{"compound": "cristobalite-like GeSe2", "space_group": "I-42d", "system": "Cu on Ge's site", "method": "HSE06", "r_min(Cu–Se), charge state q = -2 [Å]": 2.39, "Cu off-site displacement, q = -2 [Å]": 0.01, "r_min(Cu–Se), charge state q = -3 [Å]": 2.41, "Cu off-site displacement, q = -3 [Å]": 0.02}